Computed values

compound	symmetry	case	method	remark	result	lab value
CdSnF6	R-3	Cd self-interstitial (Cd_i), at the defect's most favorable μ limit	r²SCAN with HSE06 band edges	further charges may be stable	formation energy ΔE_f with the Fermi level at the center of the bandgap -1.60 eV	-
AlOCl	Pmmn	-	r²SCAN+rVV10	-	E_exf per unit area 14.8 meV/Å^2; E_exfol/atom 28 meV atom⁻¹; depth of the monolayer valence band maximum below the vacuum level 8.23 eV; electron affinity of an isolated layer 1.38 eV	-
(101)-oriented AgCuHgSnTe4 surface	I-4	top layer half a layer of Te, then Hg and, on the other side, top layer half a layer of Te, then Ag, Te and Sn	r²SCAN+rVV10	-	averaged surface energy E_surf 0.48 J/m²; half the trace of the mean surface stress tensor (tensile positive) 0.6 N/m	-
tetragonal strontium zirconium oxide	-	-	r²SCAN	-	energy above hull (E_hull) 10 meV atom⁻¹; cohesive energy (E_coh) 6.78 eV per atom; D_calc 5.41 g/cm^3	density = 5.3 g/cm³ (tetragonal perovskite, 1173 K, theoretical density)
strontium titanium oxide	R-3c	H at an interstitial site (H_i), at the defect's most favorable μ limit	r²SCAN with HSE06 band edges	By its imaginary polar vibration the perfect crystal would distort at 0 K, and these numbers are for the undistorted form	formation energy ΔE_f with the Fermi level at the center of the bandgap 0.48 eV	-
(110)-oriented Ca5MgZn2 surface	I4/mcm	top layer 2 Ca, then Ca2Mg2 and, on the other side, top layer Zn, then Ca4Zn2	r²SCAN	-	averaged surface energy E_surf 0.67 J/m²; half the trace of the mean surface stress tensor (tensile positive) -0.1 N/m	-
β-MoSi2	P6222	(10-10) surface, ending in half a plane of Si over Si, from the bulk band edges	HSE06	-	electron affinity χ 3.82 eV	-
(11-1)-oriented distorted rutile molybdenum dioxide surface	-	top layer O, then O and Mo4O4	r²SCAN	-	work function φ 5.33 eV	MoO2 (P21/c): work function = 5.9 eV (photoemission spectroscopy)
ordered CdGe0.5Si0.5As2	I-4	missing As atom (v_As), at the defect's most favorable μ limit	r²SCAN+rVV10 with HSE06 band edges	-	ΔE_f(q = +3) with the Fermi energy at the VBM 2.53 eV; ΔE_f(q = +2) with the Fermi energy at the VBM 2.19 eV; ΔE_f(q = +1) with the Fermi energy at the VBM 1.82 eV; ΔE_f(q = 0) with the Fermi energy at the VBM 2.25 eV; ΔE_f(q = -1) with the Fermi energy at the VBM 2.38 eV; ΔE_f(q = -2) with the Fermi energy at the VBM 3.61 eV	-
(10-11)-oriented ordered Ga0.5Al0.5O surface	R-3m	top layer half a layer of Ga, then O	r²SCAN	-	vertical relaxation of surface gallium (negative towards the centre of the slab) 0.33 angstrom	-
Ca4MgSi2N6	Fddd	La on Ca's site, site 16g at 0.12 0.12 0.47, in the growth that favours it most	r²SCAN with HSE06 band edges	further charges may be stable	ΔE_f(q = +1) with the Fermi energy at the VBM -1.84 eV; ΔE_f(q = -1) with the Fermi energy at the VBM 5.06 eV; ΔE_f(q = -2) with the Fermi energy at the VBM 8.77 eV	-
Ga7BN8	Cm	N vacancy, site 4b at 0.08 0.28 0.53	HSE06	further charges may be stable	zero-phonon line for electron capture in charge state +2 3.06 eV; relaxation energy E_rel (electron capture, initial charge +2) 0.99 eV; mean phonon energy of the q → q − 1 electron-capture transition with q = +2 46 meV; Huang–Rhys factor (lower bound) for electron capture in the +2 charge state 21.7; classical barrier for nonradiative electron capture in the +2 charge state 1.08 eV; peak photon energy emitted if electron capture by the +2 charge state is radiative 2.07 eV	-
InSiP3	Pnma	Ge substituting for P (Ge_P), Wyckoff 8d, x = 0.1, y = 0.07, z = 0.59, optimal growth conditions for forming this defect	r²SCAN with HSE06 band edges	-	formation energy ΔE_f with the Fermi level at the center of the bandgap 0.64 eV	-
ordered MgSn0.5Ge0.5N2	Pmn21	Al substituting for Ge (Al_Ge)	HSE06	further charges may be stable	acceptor ionization energy (0/-) 0.71 eV; (0/-) acceptor level below the conduction band 2.03 eV	-
Mg2NF	I41/amd	N vacancy	r²SCAN with HSE06 band edges	further charges may be stable	(3+/2+) triple donor level above the valence band 0.63 eV; (3+/2+) triple donor level below the conduction band 2.97 eV; (2+/+) double donor level above the valence band 1.24 eV; (2+/+) double donor level below the conduction band 2.36 eV; (+/0) donor level above the valence band 3.56 eV; donor ionization energy (+/0) 0.04 eV	-
ordered Sn0.75Ge0.25O2	Immm	Sb substituting for Ge (Sb_Ge)	HSE06	-	(+/0) donor level above the valence band 2.87 eV; donor ionization energy (+/0) 0.02 eV	-